Calculated properties

formula	symmetry	system	functional	remark	result
Pd2AlSn	P21/c	2 + 2 superlattice	HSE06	-	atomic volume 17.3 Å3/atom
Ta2Ti2WRu3	P4/mmm	superlattice period 4 + 4	PET-MAD-S 1.6 (machine-learned potential)	-	elastic stiffness c44 71.92 GPa; polycrystalline Poisson's ratio ν (Hill average) 0.304; v_L (polycrystal) 4.767 km/s; aggregate shear-wave velocity V_S 2.530 km/s; θ_D from the mean sound velocity 337.2 K
RuWO4	Cmmm	superlattice period 1 + 1	RPA@r²SCAN	-	heat of formation -1.57 eV atom⁻¹
TiAlB4	P6/mmm	2 + 2 superlattice	PBEsol	-	heat of formation -0.56 eV atom⁻¹
Sr2Y2Ag2SeSTe4	Amm2	-	MACE-MPA-0 (machine-learned potential)	-	modulus of rigidity (Hill average) 22.01 GPa; isotropic Young's modulus in the Voigt–Reuss–Hill (VRH) scheme 55.18 GPa; ω_max(Γ) of the simulation cell 214.1 cm-1; polycrystalline Poisson's ratio ν (Hill average) 0.254; v_L (polycrystal) 3.413 km/s; aggregate shear-wave velocity V_S 1.961 km/s
Co3Ni3Cu2	Pmn21	2 + 2 superlattice	EAM (force field)	-	bulk modulus B_0 161 GPa
Mg2YSiGe	Cmmm	superlattice period 1 + 1	WC	-	average DOS within approximately ±0.4 eV of the Fermi level 0.428 states/eV per atom
RbAlAs	C2/m	-	PBEsol	-	CBM effective mass 0.35 mₑ
MnPtNi2	I-4m2	-	r2SCAN	not the ground state	calculated density 12.00 g/cc; mean distance to the closest neighbouring atom 2.616 Å; lattice constant a 3.716 Å; c-axis length 7.365 Å; mean interatomic distance between manganese and its 12 nearest neighbouring atoms 2.620 Å
TiSe2	R-3m	-	r²SCAN+rVV10	-	average DOS within approximately ±0.4 eV of the Fermi level 0.291 states/eV per atom
MnFeNi4GaSi	P4/mmm	superlattice period 1 + 1	PBEsol	-	calculated density 8.246 g/cc; mean distance to the closest neighbouring atom 2.461 Å; lattice constant a 3.644 Å; c-axis length 6.724 Å; mean interatomic distance between gallium and its 12 nearest neighbouring atoms 2.536 Å; mean interatomic distance between silicon and its 12 nearest neighbouring atoms 2.487 Å
MnCoSi	Pnma	-	HSE06	-	magnetic moment 1.37 μB/atom